Simulation summary

Ta (space group Im-3m), in shear on (112) along [11-1], other stresses relaxed; DFT (r2SCAN); distance between the Ta-Ta neighbours that the load stretches most (at 24.5% shear strain) 3.540 Å; distance between the Ta-Ta neighbours that the load stretches most (at 28% shear strain) 3.573 Å; distance between the Ta-Ta neighbours that the load stretches most (at 31.5% shear strain) 3.609 Å; distance between the Ta-Ta neighbours that the load stretches most (at 35% shear strain) 3.645 Å; distance between the Ta-Ta neighbours that the load stretches most (at 38.5% shear strain) 3.680 Å; distance between the Ta-Ta neighbours that the load stretches most (at 42% shear strain) 3.715 Å